| compound | system | method | remark | result |
|---|---|---|---|---|
| 4H-SiC:P (P63mc, [P] = 3.0×10²¹ cm⁻³, 6.25% of Si sites) | periodic array of neutral dopants, site beside 4 C (quasi-cubic), at the undoped r2SCAN lattice, a competing form, moved to the site beside 4 C (hexagonal), site symmetry 3m | r²SCAN | not checked against measurements | energy referenced to the most stable defect geometry with local symmetry 3m 0.06 eV; ⟨d_NN⟩ around P 1.840 angstrom; distance from P to its closest neighboring atom 1.836 angstrom; longest bond distance from P to its first coordination shell 1.841 angstrom; off-centre displacement of phosphorus 0.01 angstrom |
| 4H-SiC (P63mc) with B on 2.78% of the C sites (1.3×10²¹ cm⁻³) | periodic array of neutral dopants, site beside 4 Si (quasi-cubic), at the undoped r2SCAN lattice, a competing form, moved to the site beside 4 Si (hexagonal), site symmetry 3m | r²SCAN | not checked against measurements | energy referenced to the most stable defect geometry with local symmetry 3m 0.05 eV; ⟨d_NN⟩ around B 1.934 angstrom; distance from B to its closest neighboring atom 1.922 angstrom; longest bond distance from B to its first coordination shell 1.938 angstrom; off-centre displacement of boron 0.02 angstrom; total magnetization per dopant atom 0.67 μ_B |
| 4H-SiC:P (P63mc, [P] = 1.0×10²¹ cm⁻³, 2.08% of C sites) | periodic array of neutral dopants, site beside 4 Si (hexagonal), at the undoped r2SCAN lattice, a competing form, moved to the site beside 4 Si (quasi-cubic), site symmetry 3m | r²SCAN | not checked against measurements | energy referenced to the most stable defect geometry with local symmetry 3m 0.02 eV; ⟨d_NN⟩ around P 2.147 angstrom; distance from P to its closest neighboring atom 2.147 angstrom; longest bond distance from P to its first coordination shell 2.148 angstrom; off-centre displacement of phosphorus 0.02 angstrom |
| 4H-SiC:Ge (P63mc, [Ge] = 1.0×10²¹ cm⁻³, 2.08% of C sites) | periodic array of neutral dopants, site beside 4 Si (quasi-cubic), at the undoped r2SCAN lattice, a competing form, moved to the site beside 4 Si (hexagonal), site symmetry 3m | r²SCAN | not checked against measurements | energy referenced to the most stable defect geometry with local symmetry 3m 0.00 eV; ⟨d_NN⟩ around Ge 2.163 angstrom; distance from Ge to its closest neighboring atom 2.159 angstrom; longest bond distance from Ge to its first coordination shell 2.176 angstrom; off-centre displacement of germanium 0.00 angstrom |